Computed values

Formula & Symmetry & System & Functional & Remark & Result \\
\hline
3C-silicon carbide & - & Pt_C, neutral, 1e20 defects/cm³ & r2SCAN + T-matrix and Boltzmann transport & this method missed its lab check & phonon heat conductivity at a temperature of 200 K 174 W/(m·K); phonon heat conductivity at a temperature of 400 K 128 W/(m·K); phonon heat conductivity at a temperature of 600 K 99.9 W/(m·K) \\
freestanding (11-20)-oriented film of wurtzite GaN (P63mc, 11 cation layers thick) & - & bare & r2SCAN+rVV10 & not checked against measurements; the k-mesh can miss a band edge & depth of the bulk conduction band minimum below the mean vacuum level of the two faces 3.81 eV \\
rhodium silicide & No. 198 & free-standing 0.54 nm thick (111) film, 8 atomic layers, unlike faces with the top one Rh-terminated and cut 0.81 Å above the next Si layer, 300 K, current along [1-21] & PBEsol on rescaled r2SCAN geometries & not checked against measurements & conductance per unit width in the ballistic limit (Fermi energy shifted by -0.2 eV) 1.88 G₀/nm; conductance per unit width in the ballistic limit (Fermi energy shifted by -0.1 eV) 2.40 G₀/nm; conductance per unit width in the ballistic limit (Fermi energy shifted by +0.1 eV) 2.25 G₀/nm; conductance per unit width in the ballistic limit (Fermi energy shifted by +0.2 eV) 1.87 G₀/nm \\
intermediate in the aqueous oxidation of the Ge-Ge bond of GeH2F-GeH3 (a cluster model of germanium) by peracetic acid & - & 3 further explicit waters, etchant at 1 mol/L, multistep oxidation; at this point: adduct & ωB97M-V/SMD//B3LYP-D4 & - & Ge-Ge Wiberg bond order (bond to the leaving group) 0.96; central Ge atomic charge (IAO) 0.70 e; IAO charge q(Ge) of the leaving atom 0.25 e; WBI of the newly formed Ge–O bond 0.44 \\
m-hafnia & - & Bi_Hf, net spin 1 μB at charge 0 and 0 μB at charge -1 & DD-r2SCAN & one charge is never the lowest (negative U) & configuration coordinate displacement ΔQ for the 0/-1 transition 1.47 amu^½ Å; max. atomic displacement, 0/-1 0.13 Å \\
antipolar orthorhombic ZrO2 (Pbca) with 3.12% of the cations replaced by Y and 1.56% of the anions by F & - & stress-free, one quasi-random Zr31YO63F cell & HSE06 on r2SCAN+rVV10 geometries & not checked against measurements & energy referenced to the polar Pca21 structure -6.2 meV per formula unit \\
interstitial hydrogen in amorphous indium zinc oxide (In:Zn = 1:5) & - & 150-atom sample no. 2 & r²SCAN & a learned potential made the glass; not checked against measurements; the RPA puts such levels lower in energy & Ec − E(+1/-1) between the ground-state sites of the two charge states (q = -1: hydride only) -1.38 eV \\
zinc-blende aluminum arsenide & No. 216 & N_i, with the pure elements as reservoirs & rev-vdW-DF2 with HSE06 band edges & a lower state may be missing; not checked against measurements & formation energy with the Fermi level at midgap 1.81 eV; stable charge state q at midgap EF 0.00 e \\
hydroxyl-covered monoclinic ZrO2(-111) with 4.5 bridged OH groups per nm² & - & band of the bend of OH bonded to Hf and Zr (the 2nd highest in wavenumber of 3 such; one mode per cell) at the reacting site after the step O-H* + HfCl4 → O-HfCl3* + HCl, 1.3 nm² cell & GGA-PBEsol & not checked against measurements; the product may have lower forms; less sure, as it couples to atoms that were held & IR intensity per cell with the field normal to the surface 0.0 km/mol \\
Mg and Si co-doped wurtzite GaN (8.33% and 8.33% of cation sites, respectively) & - & stress-free, one quasi-random Ga40Mg4Si4N48 cell & GGA-PBEsol & the same calculation in r2SCAN+rVV10 missed its lab check & ε∞ perpendicular to c 5.66; ion-clamped dielectric constant parallel to c 5.86 \\
Rh2Si(101) surface & No. 62 & outer planes as cut: Rh/Rh/Rh/Si at depths of 0.0/0.2/0.4/0.7 Å, number 1 by rising energy of 2 such terminations, which differ deeper down, axes: 5.5 × 3.9 × 7.4 Å & rev-vdW-DF2 & not checked against measurements & vacuum work function 4.85 eV \\
V_O with added H near the a-SiO2/a-InGaZnO4 interface (model 2) & - & 0.5 Å into the amorphous InGaZnO4 from interface 1 & TASK & one site in one model; shallow levels aren't counted; the passivant doesn't stay bonded at the defect; includes a wider rearrangement of the stack & stable charge state q at EF = EV (amorphous InGaZnO4) 3 e; most stable charge state when EF lies at the CBM of a-InGaZnO4 1 e \\
gas-phase reaction Zr(tBu)(NMe2)3 → ZrH(NMe2)3 + Me2C=CH2 & - & - & transition-state theory on PBE0-D3(BJ) & not checked against measurements & log10 of the HPL rate constant k∞ in s⁻¹ at 200 °C -1.1; log10 of the HPL rate constant k∞ in s⁻¹ at 300 °C 1.5; log10 of the HPL rate constant k∞ in s⁻¹ at 400 °C 3.2 \\
the reaction BH2OC(CF3)(CHC(CF3)(O))* → BHOC(CF3)(CHC(CF3)(O))* + H* on Ir(211) & - & - & harmonic transition-state theory on RPBE//rev-vdW-DF2 & the barrier may be far too high, as the path may not begin at the reactant's lowest pose & log10 of the reverse rate constant in s⁻¹ at 300 °C, per site at unit coverages 0.5; log10 of the reaction probability per gas-surface collision at 300 °C -3.7 \\
InAl7N8 & No. 8 & Co_i, an ordered alloy & r2SCAN with HSE06 band edges & a lower state may be missing & ZPL energy for electron capture by the +2 charge state 2.92 eV; relaxation energy for electron capture in charge state +2 0.82 eV; PL FWHM (300 K, electron capture, initial charge +2) 0.58 eV \\
trimolybdenum silicide & No. 223 & off-center C on Si's site & r²SCAN & not checked against measurements & formation energy above that of the most favorable C site, at the Mo-rich extreme where the formation energy of a native defect falls to zero 0.00 eV; formation energy above that of the most favorable C site, at the Si-rich extreme where the formation energy of a native defect falls to zero 2.47 eV; formation energy relative to the most stable C site, at the midpoint of the chemical potential range 0.52 eV \\
H-covered Si(001)-2×1 & - & reaction SnH4(g) + H* → SnH3* + H2(g) (exchange with a surface group; the molecule's Sn atom gives one of its own H atoms to the leaving group, and takes the surface's) at a surface Si atom, 2.36 nm² cell & ωB97M-V//r2SCAN+rVV10 with a CCSD(T) cluster correction & not checked against measurements & ΔE_ads before reaction (negative if bound) -0.32 eV; energy of the separated products relative to the separated reactants -0.49 eV; E_rxn with the gaseous product still adsorbed, relative to the separated reactants -0.53 eV; desorption energy E_des (gaseous product) 0.04 eV \\
ZnCl2 adsorbed on Cu(111) & - & - & rev-vdW-DF2 & this method missed its lab check; some starts fell apart, so it may be short-lived & chemisorption or physisorption energy (negative if bound) -1.26 eV; formation energy w.r.t. Zn(s) + HCl(g) + H2(g) -2.06 eV \\
gaseous Mg(O2CH)2 & - & name: bis(formato)magnesium & r2SCAN-D4//ωB97X-D3(BJ) & not checked against measurements & IP_ad (cation rearranges during geometry optimization) 10.34 eV \\
a-InGaO (In:Ga = 1:5) & - & Ga atom (bonded to 4 O; to 5 O without the defect; 2.69 Å from the defect) at interstitial H (charge -1; as a hydroxyl; nearest metals Ga at 2.4 Å, Ga at 2.7 Å, In at 2.7 Å, Ga at 2.9 Å and Ga at 3.6 Å) & r²SCAN & not checked against measurements; a learned potential made the glass; metals trap two of the electrons, and in HSE06 such forms are almost never as stable as charge +1; includes a lasting rearrangement of the glass; without the cell's charged background, about 0.2 eV higher per unit of positive charge; with the core hole its sign may differ & initial-state Ga 1s core-level shift (CLS) from the mean Ga binding energy in the defect-free film 0.57 eV; initial-state ΔBE(Ga 1s) vs. the same atom without the defect 0.65 eV \\
an isolated pair of neutral Na and Lu atoms & - & lowest electronic state found, spin-unrestricted & scalar-relativistic Hartree-Fock & unlike r2SCAN's & number of excess majority-spin electrons at a distance of 0.7 Å 4; number of excess majority-spin electrons at a distance of 0.8 Å 4; number of excess majority-spin electrons at a distance of 0.9 Å 2; number of excess majority-spin electrons at a distance of 1 Å 2; number of excess majority-spin electrons at a distance of 1.1 Å 2; number of excess majority-spin electrons at a distance of 1.2 Å 2 \\
gas-phase reaction Hf(CH3)2Cp2 + cyclo[NHSiH2NHSiH2] → Hf(cyclo[NSiH2NHSiH2])(CH3)Cp2 + CH4 & - & second reactant: a molecular model of a silazane ring of two Si; surface modeled: silicon nitride & ωB97M-V//ωB97X-D3(BJ) & - & transmission coefficient κ (Eckart tunneling, highest TS, 100 °C) 2.7; transmission coefficient κ (Eckart tunneling, highest TS, 200 °C) 1.8; transmission coefficient κ (Eckart tunneling, highest TS, 300 °C) 1.5; transmission coefficient κ (Eckart tunneling, highest TS, 400 °C) 1.3 \\
non-crystalline SiO2 with 4.1 surface OH groups per square nanometer & - & PCl3 adsorbed, 1.45 nm² cell & r2SCAN+rVV10 & one patch of a glass that a learned potential made; the slab has a lower form & nearest-neighbour distance from the molecule's Cl to surface H 2.61 Å; net molecular charge in the adsorbed state (Bader partitioning) 0.02 e \\
molybdenum & No. 229 & He trapped at a vacancy, vacancies in equilibrium, under 1 bar of He, if no compound forms & PBEsol on rescaled r2SCAN geometries & not checked against measurements & log₁₀ ceq (dissolved He atoms per host atom, T = 100 °C) -68.4; log₁₀ ceq (dissolved He atoms per host atom, T = 400 °C) -40.6; log₁₀ ceq (dissolved He atoms per host atom, T = 800 °C) -27.7 \\
single gas-phase pair of neutral As and Xe atoms & - & lowest electronic state found, head-on collision, by centre-of-mass energy & scalar-relativistic Hartree-Fock & not checked against measurements & distance of closest approach at 1 eV 2.935 Å; distance of closest approach at 3 eV 2.442 Å; distance of closest approach at 10 eV 1.889 Å; distance of closest approach at 30 eV 1.552 Å; distance of closest approach at 100 eV 1.206 Å; distance of closest approach at 300 eV 0.926 Å \\
gas-phase reaction AlCl2(OEt) → AlCl(OEt) + Cl & - & - & a collision-limit estimate on PBE0-D3(BJ) & not checked against measurements & upper bound on log10(k∞/s⁻¹) at 200 °C -35.6; upper bound on log10(k∞/s⁻¹) at 300 °C -26.4; upper bound on log10(k∞/s⁻¹) at 400 °C -20.0 \\
NH2/NH-terminated amorphous Si3N4 (4.3 NH2/nm², 4.3 NH/nm²) & - & reaction [C11H19O2]* + Ru(tmm)(CO)3 → [C11H19O2]Ru(tmm)(CO)2* + CO (Ru(tmm)(CO)3 = tricarbonyl(trimethylenemethane)ruthenium) at a full inhibitor layer of 2,2,6,6-tetramethyl-3,5-heptanedione (enol) (bound by Hthd + NH2* → C11H19O2* + NH3; 1.7 per nm²), less one molecule per cell,, 1.16 nm² cell, gas at 10 Pa & transition-state theory on optB88-vdW//r2SCAN+rVV10 & not checked against measurements; an unconfirmed saddle; its edge-sharing tetrahedra may be unusually reactive; one patch of a glass that a learned potential made; the reference layer relaxed to a lower form; the slab has a lower form; with estimated vibrations & base-10 logarithm of the per-site net rate in s⁻¹ at 150 °C, assuming no competing reactions -15.2; base-10 logarithm of the per-site net rate in s⁻¹ at 250 °C, assuming no competing reactions -12.3; base-10 logarithm of the per-site net rate in s⁻¹ at 350 °C, assuming no competing reactions -10.4 \\
gas-phase adduct of TaCl5 with CH3OH preceding protonolysis to Ta(CH3O)Cl4 and HCl & - & singlet & PW6B95-D3(BJ)//ωB97X-D3(BJ) & not checked against measurements & H(298 K) − ΣH(free reactants, 298 K) -83.3 kJ/mol \\
silicon and titanium co-doped HfO2, monoclinic P21/c polymorph, 3.12% and 3.12% of cation sites respectively & - & stress-free, one quasi-random Hf30SiTiO64 cell & r²SCAN & not checked against measurements & minimum pseudocubic lattice parameter 5.097 Å; pseudocubic lattice parameter bpc, with apc ≤ bpc ≤ cpc 5.138 Å; maximum pseudocubic lattice parameter 5.315 Å \\
gas-phase dissociative ionization e⁻ + HfH(NMe2)3 → Hf(NMe2)3 + H⁺ + 2 e⁻ & - & - & B2GP-PLYP-D3(BJ)//ωB97X-D3(BJ) & not checked against measurements & Eth (thermochemical, 0 K) 17.08 eV \\
the reaction Al(C2H5)3* + RhCl(CO)2* → Al(C2H5)3Cl* + Rh(CO)2* on Al/Rh-terminated RhAl(110) & - & - & r2SCAN+rVV10//rev-vdW-DF2 & this method puts whole depositions too far uphill & surface reaction energy ΔE, each adsorbate in its own cell -0.06 eV \\
a-In–Ga–Zn–O with cation ratio In:Ga:Zn = 5:1:6 & - & O atom (bonded to 3 In; to 4 In without the defect; 2.70 Å from the defect) at an O vacancy (charge +2; the missing O was bonded to 4 In; nearest metals In at 1.8 Å, In at 2.2 Å, In at 2.2 Å, In at 2.8 Å and In at 3.6 Å) & HSE06 on r2SCAN geometries & such values missed their lab check; a learned potential made the glass; includes a lasting rearrangement of the glass & C_Q(¹⁷O) 4.96 MHz \\